Computed values

Task: estimate the r2SCAN+U, with HSE06's ε∞ result for Na4CrSbO6 in C2.
Answer: highest Γ-point phonon frequency including LO–TO splitting 652 cm^-1